Calculated properties

[MACE-MPA-0 (machine-learned potential)] MgSc2Br6 (C2/m, no. 12) (remark: doubtful: it includes the strain energy of another functional's geometry): E_form = -1.7 eV/atom
[DFT-HSE06] BaMn2Bi2 (I4/mmm), (101) surface, 12.9 Å film (remark: not the ground state): magnetic moment per atom = 1.7 Bohr magnetons per atom
[rVV10] V2NbMoTe8 (Pmm2, no. 25), neutral hydrogen in an interstitial position (H_i), 24-atom host supercell, chemical potentials taken from the elemental phases: formation energy = -0.4 eV
[DFT-r2SCAN] AgIn2Po3At (P1, no. 1), tellurium-on-astatine substitution (Te_At), 1 in every 4 substituted: lattice constant a = 4.524 Å, cell parameter along the b axis = 7.936 Å, lattice parameter c = 8.129 Å, average distance from the impurity site to the 2 nearest atoms = 2.693 Å, change in average atomic volume = -2.074 %